Crystal, Space group, System, Theory, Energy relative to the unstrained cell [meV/atom], "Mean in-plane stress, positive in tension [GPa]"
AlTaO4, Pbcn, -0.8% biaxial strain in the (010) plane, MACE-MPA-0 (machine-learned potential), 1.667, -3.264
CrFeNi₂, Pmmm, "+1.6% biaxial strain in the (001) plane, other dimensions held", SevenNet-l3i5 (machine-learned potential), 9.036, 7.970